DFT results

According to PET-MAD-S 1.6 (machine-learned potential), a neutral Cu interstitial in BaCu2Si [Pmmn] (32-atom cell, from the pure elements) has a ΔEf of 1.35 eV.
According to PBEsol+SOC, a Cd_V center in scheelite-type ScVO₄ (sublattice concentration 1/4) has a cell spin magnetic moment of 0.999 μ_B, a maximum local spin moment of 0.555 μ_B and a maximum magnitude of the site-projected orbital moment of 0.001 μ_B.
According to r2SCAN meta-GGA, rock-salt ScS has a DOS near EF (about ±0.4 eV) of 0.506 states/eV per atom.
At the HSE06 hybrid DFT level, the (010) surface of SrInClBr2 [P21/m] (9.4 Å film) shows a surface formation energy of 0.16 J/m².
According to DFT (PBEsol), a neutral V_Ge center in Sc₃ZnAl₃Ge₂ [P31m] (27-atom supercell) has a DOS near EF (about ±0.4 eV) of 0.553 states/eV per atom.
At the DFT (PBEsol) level, a neutral V_N center in Sc₂InN [Cmcm] (32-atom supercell) shows a DOS near EF (about ±0.4 eV) of 0.600 states/eV per atom.
According to HISS, a neutral Seᵢ center in MgSc₅Se₆ [C2/m] (36-atom supercell) has a DOS near EF (about ±0.4 eV) of 0.348 states/eV per atom.
According to DFT (PBEsol), Ag2HgGeSe4 [I-42m] has a min. optical phonon freq. at Γ (imag. as negative) of 18.32 cm⁻¹.
At the HSE06 hybrid DFT level, Sn₅Se₆ [C2/m] (remark: doubtful: it includes the strain energy of another functional's geometry) shows a heat of formation of -0.36 eV/atom.
At the DFT (PBEsol) level, a Ga_In center in Hf₅In₂ [P-1] (sublattice concentration 1/8) shows a DOS near EF (about ±0.4 eV) of 0.929 states/eV per atom.
At the r2SCAN meta-GGA level, the (110) surface plane of Ti₃Fe₂Pd [P4/mmm] (10.1 Å thick layer) shows a mean distance to the closest neighbouring atom of 2.491 angstrom, a film thickness (nucleus to nucleus) of 8.459 angstrom and a shortest interatomic distance d_min of 2.304 angstrom.
At the PET-OMat-S (machine-learned potential) level, HfTiMnRh [P4mm] shows a C44 of 57.44 GPa, a VRH Poisson's ratio of 0.321, a polycrystalline longitudinal sound velocity of 5.097 km s⁻¹, a polycrystalline transverse sound velocity of 2.616 km s⁻¹ and a θD from elastic constants of 351.6 K.
According to optB86b-vdW, a film with its surfaces parallel to the (110) planes of SrLaAgIn (~8 Å thick) has a work function φ of 3.33 eV.
At the DFT-LDA level, Zr₃Hf₂TiPd₆ [Cmmm] (remark: doubtful: it includes the strain energy of another functional's geometry) shows a heat of formation of -0.60 eV/atom.
At the r2SCAN meta-GGA level, Tl₃AsSe₂S [Cm] shows a ⟨dNN⟩ for Se of 2.412 angstrom and a ⟨dNN⟩ for S of 2.241 angstrom.
According to r²SCAN+D3(BJ), a neutral S interstitial in Nb5S2 [P-1] (28-atom cell, S-rich) has a ΔEf of -0.60 eV.
According to DFT (PBEsol), CuSn₂GaO₄ [C2/m] has a direction-averaged hole mass mh (harmonic mean) of 0.996 m_e, an arithmetic mean of the Voigt and Reuss shear moduli of 43.21 GPa, an aggregate Young's modulus Y (VRH) of 107.6 GPa, a VRH Poisson's ratio of 0.245 and a polycrystalline longitudinal sound velocity of 4.425 km s⁻¹.
According to r2SCAN meta-GGA, MgNiH₃ [Pm-3m] has an average volume per atom of 7.2 Å³ per atom.
At the r²SCAN+D3(BJ) level, an I_Se center in Po₂Bi₂Se [R-3m] (sublattice concentration 1/7) shows a calculated gap between the highest occupied and lowest unoccupied levels of 0.000 eV.
At the GFN1-xTB (tight binding) level, Sb substituting for Ge (site 12 of 13) in SnGe13 [P1] (1 in 26) shows a DOS near EF (about ±0.4 eV) of 0.186 states/eV per atom.
According to HISS, the (110) surface plane of Ag₄CuIn [P4/mmm] (4.2 Å thick layer) (remark: doubtful: it includes the strain energy of another functional's geometry) has a surface formation energy of 0.87 J/m².
At the rev-vdW-DF2 level, a neutral V_Ba center (5-fold site) in Ba₄Ag₂Ga [R-3m] (28-atom supercell) shows a DOS near EF (about ±0.4 eV) of 0.866 states/eV per atom.
According to SG4, the (010) surface plane of Sr₃In₄Ga₂ [C2/m] (9.7 Å thick layer) (remark: doubtful: it includes the strain energy of another functional's geometry) has a surface formation energy of 0.79 J/m².
At the r2SCAN meta-GGA level, TiCoAl₅ [P4/mmm] shows a unit cell dimension a of 4.030 angstrom and a unit-cell parameter c of 6.491 angstrom.